First-principles data

1. α-cristobalite SiO2(101) with 4.9 single silanols per nm², band of the Si-O stretch of OH bonded to Hf and Si (one mode per cell) at the reacting site before the step O-HfCl3* + H2Se → O-HfCl2(SeH)* + HCl (earlier: HfCl4 binds at O-H and loses Cl as HCl), 1.6 nm² cell: rev-vdW-DF2 mean length of the bonds involved in the stretch 1.688 angstrom
2. amorphous InGaZnO4 with 6.9 OH/nm², band of the O-H stretch of OH bonded to Ga and In (one mode per cell) at the reacting site before the step O-HfCl3* + H2O → O-HfCl2(OH)* + HCl (earlier: HfCl4 binds at O-H and loses Cl as HCl), 1.2 nm² surface cell: r2SCAN+rVV10 (remark: one small patch, and a learned potential made the glass; other bonds also changed, which the equation doesn't show) mean length of the bonds involved in the stretch 0.965 angstrom, k∥ (Cartesian, interatomic, along the bond) 48.7 eV/Å²